Simulation summary

BaTiO₃ perovskite, 2 K_Ba + 1 V_O per 8 f.u. (lowest arrangement found, stress-free, space group Cm, pseudocubic axes a ≤ b ≤ c) was studied in DFT-LDA (remark: not checked against measurements; includes local shifts around the defects), where its average a-axis polar displacement of titanium atoms equals 0.069 Å, its mean polar off-centring of titanium along the b axis equals 0.069 Å and its average c-axis polar displacement of titanium atoms equals 0.088 Å.
Within DFT-LDA, (In, Sb) co-doped rutile TiO₂ with 1 In and 1 Sb on Ti sites in 16 formula units (lowest arrangement found, stress-free, space group Fmm2, the ideal rutile cell's axes a ≤ b) (remark: not checked against measurements; the rutile cell can't hold a distortion that may lower it; functionals disagree on whether it's polar; undoped rutile TiO2 comes out much too soft; includes local shifts around the defects) is found to have an average a-axis polar displacement of titanium atoms of 0.000 Å, a mean polar off-centring of titanium along the b axis of 0.000 Å and an average c-axis polar displacement of titanium atoms of 0.030 Å.
perovskite CaTiO₃ with 2 In substituting for Ti and 1 O vacancy per 8 formula units (lowest arrangement found, stress-free, space group P1, pseudocubic axes a ≤ b ≤ c) was studied in r²SCAN+rVV10 (remark: not checked against measurements; includes local shifts around the defects), where its average a-axis polar displacement of titanium atoms equals 0.034 Å, its mean polar off-centring of titanium along the b axis equals 0.051 Å and its average c-axis polar displacement of titanium atoms equals 0.006 Å.